Crystal & Symmetry & System & Functional & Remark & a$_{iso}$(²⁷Al) [MHz] & ²⁷Al anisotropic hyperfine constant b (A∥ = a + 2b) [MHz] \\
\hline
α-Al2O3 & R-3c & Si on Al's site next to a vacancy of Al, charge 0, spin 1, about C1 symmetry, nucleus: Al with 6 O at 1.82 to 1.99 Å, 1.94 Å from the atom with the most spin & PBEsol on HSE06 geometries & the isotropic part lacks core polarization & -8.83 & 0.40 \\
w-AlN & - & nitrogen vacancy, charge +2, spin 1/2, about C3v symmetry, nucleus: Al with 4 N at 1.88 to 1.89 Å, 3.14 Å from the atom with the most spin & PBEsol on HSE06 geometries & the isotropic part lacks core polarization & 10.9 & 0.46 \\